First-principles data

r2SCAN+rVV10 run on m-HfO2 (-101) slab in vacuum (P21/c, 8 cation layers), 2×1 cell, bare (remark: not checked against measurements) finished: effective coordination number in cation layer 1 from the surface, averaged over both faces = 5.0, effective coordination number in cation layer 2 from the surface, averaged over both faces = 6.8, effective coordination number in cation layer 3 from the surface, averaged over both faces = 6.7, effective coordination number in cation layer 4 from the surface, averaged over both faces = 6.8